DFT results

When SrAl₂HfO₆ in P4/mmm (at a pressure of 2 GPa) is calculated with GGA-PBE, the computed energy band gap is 2.26 eV.
When ZrSnSe₄ in I4̄ (+1.5% isotropic strain within the (110) plane) is calculated with HSE06@PBE, the computed energy band gap is 1.67 eV.
We ran DFT-LDA on Co₂P (dicobalt phosphide) in Fm3̄m (+2.25% isotropic strain within the (001) plane) (remark: without LO-TO splitting) and found that its maximum zone-center phonon frequency (no LO-TO splitting) is 416 cm-1.
We ran GW (G0W0 from PBE) on cubic strontium titanium oxide (at the lattice parameters of BaTiO₃) and found that its computed energy band gap is 3.08 eV. In the lab, unstrained SrTiO3 (cubic perovskite, Pm-3m) shows a band gap of 3.1 eV.
When ordered Sn₀.₂₅Si₀.₇₅O₂ in C2 is calculated with optB88-vdW, the m_h* (harmonic average over directions) is 2.636 m₀.
We ran DFT-LDA on a two-dimensional structure of FeBi₂Se₄ (+3% in-plane biaxial strain) and found that its work function is 5.27 eV.
When LaScB₂O₆ in R3̄ is calculated with GGA-PBEsol (remark: doubtful), the effective mass of electrons is 2.90 m₀.
We ran HSE06@PBE on ordered In₀.₂₅Ga₀.₅Al₀.₂₅P in Pm and found that its computed energy band gap is 1.97 eV.